[harmonic transition-state theory on rev-vdW-DF2] the reaction H2O2* → 2 OH* on Mo(110) precovered with 2.3 (EtCp) per nm², 1.75 nm² cell (remark: this method missed its lab check on clean surfaces' barriers; any barrier to entering the layer is left out; no saddle, as the path falls straight to the products): log10 of the reaction probability per collision from the gas (300 °C, if the layer doesn't block it) = 0.0
[harmonic transition-state theory on optB88-vdW//rev-vdW-DF2] surface reaction CH3OH_ads → CH2OH_ads + H_ads on Ru(0001) with 11.8 × 10¹⁴ cm⁻² of preadsorbed F, lateral cell area: 1.02 nm² (remark: the same calculation in rev-vdW-DF2 missed its lab check on clean surfaces' barriers; the barrier may be too high, as the path starts above the reactants' lowest state; any barrier to entering the layer is left out): log10 of the reaction probability per collision from the gas (300 °C, if the layer doesn't block it) = -5.2